Calculated properties

rhombohedral germanium telluride, sodium interstitial (Naᵢ) by HSE06 → minimum Na–Te interatomic distance in charge state +1 2.84 angstrom